{"compound": "gaseous Ga(OAc)3", "system": "name: tris(acetato)gallium", "method": "ωB97M-V//ωB97X-D3(BJ)", "Ga 4s character of the excess-electron orbital in the rearranged anion [%]": 40, "O 2p character of the excess-electron orbital in the rearranged anion [%]": 26, "Ga 4p character of the excess-electron orbital in the rearranged anion [%]": 23, "weight of the added electron's orbital outside the occupied free-atom shells after rearrangement of the anion [%]": 6, "rms radius of the added electron's orbital after rearrangement of the anion [Å]": 1.9}